Calculated properties

## monoclinic Zr₂N₂O (No. 11), initial structure: P21/m
r2SCAN meta-GGA results
heat of formation: -2.31 eV/atom

## tetragonal Ge₃HfSn₂O₉ (No. 99), using the Ge₃HfTi₂O₉ cell parameters
rVV10 results
mean nearest-neighbour distance: 2.047 Å
average distance from the Sn site to the atoms in its nearest-neighbour shell: 1.937 Å

## cubic MnCo₂Ti (No. 225)
GGA-PBEsol results
total magnetic moment per atom: 1.22 μB/atom

## monoclinic TiZrH₂ (No. 6), (001) biaxial strain, ε = -1.5%
GGA-PBEsol results
density of states within about 0.4 eV of the Fermi energy: 0.627 states/eV per atom